crystal	case	theory	remark	tantalum 4f7/2 core-electron binding energy shift (ΔCEBE) from the same level in the substrate [eV]
distorted cubic TaN(100) without adsorbates	surface Ta atom (bonded to H and 5 N; 0.7 Å below the adsorbate-free surface's top heavy atom) beside intact adsorbed SiHMe3, θ = 0.65 nm⁻²	RPBE ΔSCF on r2SCAN+rVV10 geometries	its lab check passed, but had no case like this; the thin slab distorts; the surface is metastable, as it has a lower form; the slab is probably too thin, so it may be 0.4 eV off; at best metastable, as a reacted form is lower	-0.13